Simulation summary

When PdAu3In [Cmcm] is calculated with DFT (PBEsol) (remark: without LO-TO splitting), the highest zone-center phonon frequency is 161 cm-1.